Computed values

Calculations on In<sub>2</sub>AsSb (P-4m2) with DFT (PBEsol) yield a min. optical phonon freq. at Γ (imag. as negative) of 41.51 cm-1.
With GFN1-xTB (tight binding), we obtain for anatase TiO<sub>2</sub> (under uniaxial strain of -1.5% in the [001] direction) a min. optical phonon freq. at Γ (imag. as negative) of -32.41 cm-1.
With MACE-MPA-0 (machine-learned potential), we obtain for Ge<sub>7</sub>S<sub>2</sub>Se<sub>5</sub> (R-3m) a min. optical phonon freq. at Γ (imag. as negative) of -59.99 cm-1.
Calculations on Au<sub>3</sub>Ni<sub>3</sub>Sn<sub>2</sub> (P-6m2) with MACE-MPA-0 (machine-learned potential) yield a min. optical phonon freq. at Γ (imag. as negative) of 34.62 cm-1.
Calculations on L12 AuCu<sub>3</sub> (Pm-3m) (under uniaxial strain of +3% in the [001] direction, other dimensions fixed) with DFT (PBEsol) yield a min. optical phonon freq. at Γ (imag. as negative) of 110.6 cm-1.
With DFT (PBEsol), we obtain for ScTaO<sub>4</sub> (Cmmm) (-1% equibiaxial strain in (100)) a min. optical phonon freq. at Γ (imag. as negative) of 83.71 cm-1 and a mean high-frequency relative permittivity of 5.367.
Calculations on AgCrS2 (R3m) (+1% biaxial strain in the (0001) plane) with DFT (PBEsol) yield a min. optical phonon freq. at Γ (imag. as negative) of 43.16 cm-1.
With PET-MAD-S 1.6 (machine-learned potential), we obtain for C40 WSi<sub>2</sub> a min. optical phonon freq. at Γ (imag. as negative) of 152.6 cm-1.